## RuNb3Ta6(113) surface (#11)
r2SCAN meta-GGA results
γ_surf: 2.52 J/m²

## Ag2MgGeTe4 (I-4), (103) surface
r2SCAN meta-GGA results
γ_surf: 0.36 J/m²

## Ta16Mg7SbO48(113) surface (#69)
r2SCAN meta-GGA results
γ_surf: 1.40 J/m²

## Ti3Pb (P63/mmc), (30-31) surface
r2SCAN meta-GGA results
γ_surf: 1.43 J/m²

## orthorhombic RhHoO3(210) surface
r2SCAN meta-GGA results
γ_surf: 2.10 J/m²

## Zn16Se15S(043) surface (#8)
r2SCAN meta-GGA results
γ_surf: 0.38 J/m²

## Ag16Zn8ZrSi7Se32 (I-4), (101) surface
r2SCAN meta-GGA results
γ_surf: 0.31 J/m²

## Pt2MgSc3(110) surface (#227)
r2SCAN meta-GGA results
γ_surf: 1.35 J/m²